{"formula": "Si: the Si(001) surface with 1 Cl and 2 H added, structure 2792e0", "xc": "DFT-r2SCAN", "energy from the start [eV]": -7.26}